Within HLE16, As1 Sb1 Sn1 Zn1 [No. 9] (remark: doubtful: the gap is so narrow that the bands may be crossed or inverted) is found to have a calculated E_g^dir of 0.048 eV.